First-principles data

Task: estimate the GGA-PBEsol result for the (0001) surface of Zr9N10 (space group P63/mmc).
Answer: surface energy 0.41 J m⁻²

Q: What does r²SCAN give for CoFe4Te4 (space group Pmm2)?
A: The atomic volume is 22.2 Å^3/atom.

Q: What does r²SCAN give for Ti5CN4 (space group R-3m)?
A: The volumetric mass density is 5.31 g/cc, the E_compound − E_competing phases is 11 meV atom⁻¹, the E_coh per atom is 6.78 eV atom⁻¹ and the DOS at the Fermi level is 0.39 per eV per atom.

Task: estimate the r²SCAN result for CaY4AgAlBi (space group Fmmm).
Answer: calculated E_g 0.00 eV

Q: What does r²SCAN give for the Hf2VSi2(100) surface (space group P4/mbm)?
A: The vacuum work function is 3.93 eV.

Q: What does r²SCAN, with faces that a learned potential relaxed and DFT didn't give for GdAG garnet?
A: The E_f (5 nm NP, from slabs relaxed by MLIP, not DFT) is -3.346 eV atom⁻¹.

Q: What does r²SCAN+rVV10, without spin-orbit coupling, at 300 K give for CdBeSe2 (space group I-42d)?
A: The conduction-band density of states effective mass is 0.19 mₑ and the hole DOS mass is 0.78 mₑ.

Task: estimate the r²SCAN result for the Li2NiGe(111) surface (space group F-43m).
Answer: adsorption energy of intact H2 (r²SCAN) -0.05 eV

Q: What does HSE06 with spin-orbit coupling give for KPb2BiSe4 (space group C2/m)?
A: The difference between the direct and fundamental band gaps (HSE06+SOC) is 0.14 eV and the HSE06 band gap reduction due to spin-orbit coupling is 0.60 eV.

Q: What does HSE give for cotunnite-type barium iodide?
A: The total magnetic moment per atom is 0.00 μB/atom.

Task: estimate the r²SCAN+rVV10 result for the (11-28) surface of Sr2Ga2Ge2O (space group P63/mmc).
Answer: surface energy 1.09 J m⁻²

Q: What does r²SCAN+rVV10 give for CaLa3N (space group Pm-3m)?
A: The volumetric mass density is 5.34 g/cc, the E_compound − E_competing phases is 98 meV atom⁻¹, the E_coh per atom is 4.49 eV atom⁻¹ and the DOS at the Fermi level is 1.13 per eV per atom.